DFT results

According to SCAN+rVV10, a neutral H vacancy in YHBr2 in R3m (28-atom cell) has a computed widest gap near the Fermi level of 2.340 eV and a computed gap between filled and empty levels of 1.060 eV.
At the r²SCAN level, Ag substituting for K (Ag<sub>K</sub>) in Bi<sub>2</sub>CuKS<sub>4</sub> in #4 (1 in 4) shows a lattice constant a of 4.028 Å, a lattice constant b of 14.30 Å, a lattice constant c of 7.142 Å, a mean distance from the doped site to its 8 nearest neighbours of 3.125 Å and a change in volume per atom of -0.697 %.
According to GGA-PBEsol, the Al<sub>2</sub>ZrSi(100) surface in #139 (7.7 Å film) has a work function of 4.4 eV.
According to GAM, the (001) surface of VMo2 in Cmcm (13.0 Å film) has a density of states within about 0.2 eV of the Fermi level of 0.810 states/eV per atom.
According to MS-PBEl, the (110) surface of MgNi2Ga in P4/mmm (8.3 Å film) (remark: doubtful) has a density of states within about 0.2 eV of the Fermi level of 0.481 states/eV per atom.
According to HSE, Ga substituting for Pt (site 3 of 3) in Pt5Au in P4/mmm (1 in 20) has a substitution energy of -2.3 eV.
According to r²SCAN+rVV10, the Al<sub>3</sub>ZnMg<sub>3</sub>Ge<sub>2</sub>(10-10) surface in #189 (11.7 Å film) has a work function of 3.8 eV.
According to PET-OMat-S (machine-learned potential), a neutral N interstitial in TiW3N4 in Imm2 (32-atom cell, from the pure elements) has a defect formation energy of 4.0 eV.
At the r²SCAN+SOC level, Zn substituting for Si in Ir2Si in Pnma (1 in 8) (remark: doubtful: it includes the strain energy of another functional's geometry) shows a substitution energy of 1.3 eV.
At the GGA-PBEsol level, the InAgTi(100) surface in #12 (21.4 Å film) shows a surface energy of 1.4 J/m2.
At the HSE level, the Ag<sub>7</sub>Au<sub>4</sub>Sb(100) surface in #12 (13.0 Å film) (remark: doubtful: it includes the strain energy of another functional's geometry) shows a surface energy of 0.9 J/m2.
According to SevenNet-l3i5 (machine-learned potential), a neutral Ir-on-V antisite in VMnIr2 in P4/mmm (32-atom cell, from the pure elements) has a defect formation energy of 1.1 eV.